DFT results

Within r2SCAN, Mo3V2 (P4/mmm, no. 123) is found to have a formation enthalpy of -0.12 eV/atom.
C5H4Br2OS2 (C2/c, no. 15) was studied in r²SCAN+D3(BJ)-ATM, where its formation enthalpy equals -0.21 eV/atom.